DFT results

With LDA, we obtain for a perovskite SrTiO3 supercell of 4 formula units with 1 Ti replaced by In and another 1 by Ta (lowest in energy of the arrangements tried, cell shape and volume relaxed, space group P1) (remark: not checked against measurements) a calculated E_gap of 2.21 eV.
With HSE06 on r2SCAN+rVV10 geometries, we obtain for rutile-phase TiO2 with 1 substitutional Sn on the Ti sublattice per 8-formula-unit supercell ((110)-oriented film under 0% biaxial strain, space group C2/m) (remark: not checked against measurements) a calculated E_gap of 3.53 eV.
With HSE06 on r2SCAN+rVV10 geometries, we obtain for tetragonal P42/nmc HfO2 with Ge substituting 25% of the cations (fully relaxed, single Hf24Ge8O64 SQS) (remark: not checked against measurements; the tetragonal cell is distorted, and is tetragonal only on average) a calculated E_gap (counting any defect levels) of 5.48 eV.
Calculations on ZrO2:Ca (3.12 cat%) in the monoclinic P21/c phase with compensating V_O on 1.56% of sites (polar-phase (111) in-plane lattice, ε∥ = +2%, this phase in its lowest-energy epitaxial orientation, single quasirandom Zr31CaO63 supercell) with PBEsol (remark: not checked against measurements) yield a calculated E_gap (counting any defect levels) of 3.58 eV.
Calculations on wurtzite GaN with Mg on 12.5% of the cation sites and Ti on 12.5% of the cation sites (stress-free, one quasi-random Ga36Mg6Ti6N48 cell) with LDA (remark: the same calculation in HSE06 missed its lab check) yield a calculated E_gap (counting any defect levels) of 1.48 eV.
Calculations on Sr2TiO4 in the Ruddlesden-Popper structure with 2 substitutional Ba on the Sr sublattice per 4-formula-unit cell (lowest arrangement found, stress-free, space group Pmma) with DD-PBE0 on r2SCAN+rVV10 geometries (remark: not checked against measurements) yield a calculated E_gap of 3.73 eV.
With DD-PBE0 on r2SCAN+rVV10 geometries, we obtain for perovskite-type SrTiO3 in which zinc replaces 1 of the strontium atoms in 8 formula units (stress-free, space group Amm2) (remark: not checked against measurements) a calculated E_gap of 3.74 eV.
With HSE06 on r2SCAN+rVV10 geometries, we obtain for gadolinium-doped HfO2 in the polar Pca2_1 phase, Gd on 6.25% of cation sites with compensating V_O on 1.56% of O sites (film orientation (111), -1% biaxial strain, Hf30Gd2O63 simulation cell, one quasi-random structure) (remark: not checked against measurements; 4f levels left out) a calculated E_gap (counting any defect levels) of 4.88 eV.
Calculations on Ca-doped antipolar orthorhombic Pbca Hf0.5Zr0.5O2 with 3.12% Ca on the cation sites and 1.56% charge-compensating O vacancies on the O sites (polar-phase (001) in-plane lattice, ε∥ = 0%, this phase in its lowest-energy epitaxial orientation, single quasirandom Zr16Hf15CaO63 supercell) with HSE06 on r2SCAN+rVV10 geometries (remark: not checked against measurements) yield a calculated E_gap (counting any defect levels) of 5.42 eV.
Calculations on tetragonal P42/nmc HfO2 with N occupying 6.25% of anion sites and compensating V_O on 3.12% of O sites (variable-cell relaxation to zero stress, Hf32O58N4 supercell) with r2SCAN+rVV10 (remark: not checked against measurements; the tetragonal cell is distorted, and is tetragonal only on average) yield a calculated E_gap (counting any defect levels) of 4.25 eV.
With HSE06 on r2SCAN+rVV10 geometries, we obtain for a 4-layer stack of MoS2 in AbA BcB CaC AbA stacking (sites lettered from the bottom, anions in capitals) (remark: not checked against measurements) a calculated E_gap of 1.48 eV.
With HSE06 on r2SCAN+rVV10 geometries, we obtain for Hf0.5Zr0.5O2 (Pca2₁) doped with Ce at 6.25% of the cation sublattice ((111) film, 0% biaxial strain, Hf15Zr15Ce2O64 SQS cell, homogeneous polarization switching via the tetragonal phase) a calculated E_gap (at the transition state) of 4.20 eV.
Calculations on the scandium fluoride ScF3 [R-3c, no. 167] with rev-vdW-DF2 (remark: has imaginary modes; on a k-mesh that can miss the band edges) yield a calculated E_gap of 6.41 eV.
Calculations on a bilayer of WSSe (S-W-Se from the bottom) on WSe2 in AbA BcB stacking (sites lettered from the bottom, anions in capitals, strained to a common lattice) with rev-vdW-DF2 with spin-orbit coupling (remark: not checked against measurements) yield a calculated E_gap of 0.76 eV.
With HSE06 on r2SCAN+rVV10 geometries, we obtain for HfO2:Al (6.25 cat%) in the monoclinic P21/c phase with compensating V_O on 1.56% of sites (polar-phase (111) in-plane lattice, ε∥ = +2%, this phase in its lowest-energy epitaxial orientation, single quasirandom Hf30Al2O63 supercell) (remark: not checked against measurements) a calculated E_gap (counting any defect levels) of 5.56 eV.
Calculations on wurtzite GaN with 50% Sc on the cation sublattice (-2% biaxially strained (0001) film, disorder represented by a single Ga24Sc24N48 SQS, concerted polarization flip through the flat-layered hexagonal structure) with HSE06 on r2SCAN+rVV10 geometries yield a calculated E_gap (at the transition state) of 2.69 eV.
Calculations on barium-doped ZrO2 in the polar Pca2_1 phase, Ba on 6.25% of cation sites with compensating V_O on 3.12% of O sites (film orientation (111), 0% biaxial strain, Zr30Ba2O62 simulation cell, one quasi-random structure) with LDA (remark: not checked against measurements) yield a calculated E_gap (counting any defect levels) of 3.62 eV.
Calculations on wurtzite GaN with 8.33% Y on the cation sublattice (film orientation (0001), -1% biaxial strain, Ga44Y4N48 simulation cell, one quasi-random structure) with r2SCAN+rVV10 (remark: the same calculation in HSE06 missed its lab check) yield a calculated E_gap (counting any defect levels) of 2.43 eV.
With HSE06 on r2SCAN+rVV10 geometries, we obtain for barium-doped HfO2 in the polar Pca2_1 phase, Ba on 3.12% of cation sites with compensating V_O on 1.56% of O sites (fully relaxed at zero stress, one Hf31BaO63 special quasirandom structure, uniform switching path that exchanges the polar and spacer layers) (remark: another path to the same state is lower) a calculated E_gap (at the transition state) of 5.71 eV.
With HSE06 on r2SCAN+rVV10 geometries, we obtain for Zn-Ti co-doped wurtzite GaN with 8.33% Zn and 8.33% Ti on the cation sites (film orientation (0001), +2% biaxial strain, Ga40Zn4Ti4N48 simulation cell, one quasi-random structure) (remark: this method missed its lab check) a calculated E_gap (counting any defect levels) of 2.85 eV.
With HSE06 on r2SCAN+rVV10 geometries, we obtain for Si-doped wurtzite AlN with Si on 6.25% of cation sites and charge-compensating vacancies on 2.08% of cation sites (film orientation (0001), +1% biaxial strain, Al44Si3N48 simulation cell, one quasi-random structure) (remark: this method missed its lab check) a calculated E_gap (counting any defect levels) of 3.96 eV.
With HSE06 on r2SCAN+rVV10 geometries, we obtain for Sc-substituted GaN in the layered hexagonal phase, kept flat, with Sc at 58.3% cation-site occupancy (fully relaxed, single Sc28Ga20N48 SQS) (remark: this method missed its lab check) a calculated E_gap (counting any defect levels) of 2.48 eV.
With r2SCAN+rVV10, we obtain for zinc blende AlN with Zn on 25% of the cation sites and Zr on 25% of the cation sites (stress-free, one quasi-random Al24Zn12Zr12N48 cell) (remark: the same calculation in HSE06 missed its lab check) a calculated E_gap (counting any defect levels) of 1.70 eV.
With HSE06 on r2SCAN+rVV10 geometries, we obtain for Ca-substituted ZnO in the layered hexagonal phase, kept flat, with Ca at 50% cation-site occupancy (fully relaxed, single Zn24Ca24O48 SQS) (remark: this method missed its lab check) a calculated E_gap (counting any defect levels) of 3.43 eV.
Calculations on Hf0.75Zr0.25O2:La (6.25 cat%) in the monoclinic P21/c phase with compensating V_O on 1.56% of sites (fully relaxed, single Hf23Zr7La2O63 SQS) with PBEsol (remark: not checked against measurements) yield a calculated E_gap (counting any defect levels) of 3.49 eV.
With HSE06, we obtain for wurtzite Al0.67Sc0.33N with 16.7% Y on the cation sublattice (fully relaxed, single Al24Sc16Y8N48 SQS) (remark: this method missed its lab check) a calculated E_gap (counting any defect levels) of 4.01 eV.
Calculations on a bilayer of α-In2Se3-type In2S3 (fourfold side down) on α-In2Se3-type In2S3 (fourfold side up) in AcBbA BcCaB stacking (sites lettered from the bottom, anions in capitals) with HSE06 on r2SCAN+rVV10 geometries (remark: not checked against measurements; a layer's own planes slip at some shifts, so it may keep its form only by symmetry) yield a calculated E_gap of 1.84 eV.
Calculations on B-Lu co-doped wurtzite AlN with 4.17% B and 4.17% Lu on the cation sites (fully relaxed, single Al44B2Lu2N48 SQS) with HSE06 (remark: this method missed its lab check) yield a calculated E_gap (counting any defect levels) of 5.46 eV.
With HSE06 on r2SCAN+rVV10 geometries, we obtain for polar orthorhombic (Pca21) Hf0.5Zr0.5O2 with Ta on 6.25% of the cation sites and N on 3.12% of the anion sites (no applied stress, one quasirandom Hf15Zr15Ta2O62N2 supercell, single-domain homogeneous reversal, Pbcm-mediated, O crossing from one side of the cation planes to the other) a calculated E_gap (at the transition state) of 4.88 eV.
Calculations on lutetium-doped ZrO2 in the polar Pca2_1 phase, Lu on 6.25% of cation sites with compensating V_O on 1.56% of O sites (film orientation (111), -2% biaxial strain, Zr30Lu2O63 simulation cell, one quasi-random structure) with LDA (remark: not checked against measurements) yield a calculated E_gap (counting any defect levels) of 3.25 eV.
With DD-PBE0 on r2SCAN+rVV10 geometries, we obtain for perovskite PbTiO3 ((001) film at +3% biaxial strain, space group Pmc21) (remark: not checked against measurements; functionals give different space groups) a calculated E_gap of 3.27 eV.
Calculations on perovskite SrSnO3 ((001) film at +2% biaxial strain, space group Pnma) with DD-PBE0 on r2SCAN+rVV10 geometries (remark: not checked against measurements) yield a calculated E_gap of 3.80 eV.